Simulation summary

According to a learned potential, on a structure that it relaxed and DFT didn't, ZnMg2O3 in #164 (partner: Au(111)) has a Wad on Au(111) (MLIP energies and geometry, not DFT-relaxed) of 0.59 J m-2, a wetting ratio with Au(111) from a machine-learned potential (structure relaxed with that potential, not with DFT) of 0.21 and an interfacial energy γ_int against Au(111) computed and optimized with a machine learning interatomic potential without DFT optimization of 1.89 J m-2.